Within PBE+rVV10L, KMgScN2 [P-4m2] (+1.6% uniaxial strain along [001]) (remark: without LO-TO splitting) is found to have a highest Γ-point phonon frequency of 492 1/cm.
Sr₄Fe₂In₂O₉ [Fmmm] was studied in PBE+U, where its largest atomic spin magnetic moment equals 3.670 Bohr magnetons.
CaCuP [P6₃/mmc] (+1.5% [0001] uniaxial strain) was studied in r²SCAN, where its average DOS within approximately ±0.2 eV of the Fermi level equals 0.125 states/eV per atom, its energy difference ΔE with respect to the unstrained lattice equals 1.266 meV per atom and its uniaxial stress (+ tensile, − compressive) equals 1.423 GPa.
Within GFN1-xTB (tight binding), SnSi₂ [I4/mmm] is found to have a V/N of 16.8 Å^3/atom.